compound, symmetry, case, functional, remark, result
Chevrel phase LiMo6Se8, -, after r2SCAN structural relaxation, DFT-PBEsol, -, "resistivity–mean free path product for transport along a, constant-λ approximation 39.6 ×10⁻¹⁶ Ω m²; ρ₀λ product along c (constant mean free path approximation) 47.2 ×10⁻¹⁶ Ω m²; product of bulk resistivity and electron mean free path ρ0λ (constant λ, conductivity averaged over directions) 41.8 ×10⁻¹⁶ Ω m²"
BaRu2Ge2, Fddd, "r2SCAN structure, axes a < b < c", DFT-HSE06, -, "resistivity–mean free path product for transport along a, constant-λ approximation 88.5 ×10⁻¹⁶ Ω m²; product of bulk resistivity and electron mean free path for current along b, with constant mean free path 62.6 ×10⁻¹⁶ Ω m²; ρ₀λ product along c (constant mean free path approximation) 204 ×10⁻¹⁶ Ω m²; product of bulk resistivity and electron mean free path ρ0λ (constant λ, conductivity averaged over directions) 93.3 ×10⁻¹⁶ Ω m²"
Y2MgCu2, P4/mbm, after r2SCAN structural relaxation, DFT-HSE06, -, "resistivity–mean free path product for transport along a, constant-λ approximation 12.1 ×10⁻¹⁶ Ω m²; ρ₀λ product along c (constant mean free path approximation) 10.9 ×10⁻¹⁶ Ω m²; product of bulk resistivity and electron mean free path ρ0λ (constant λ, conductivity averaged over directions) 11.7 ×10⁻¹⁶ Ω m²"
SrNi3Ge2, P6_3/mmc, -, DFT-PBEsol, not checked against measurements, "resistivity–mean free path product for transport along a, constant-λ approximation 8.93 ×10⁻¹⁶ Ω m²; ρ₀λ product along c (constant mean free path approximation) 89.3 ×10⁻¹⁶ Ω m²; ρλ averaged over directions at constant λ 12.8 ×10⁻¹⁶ Ω m²"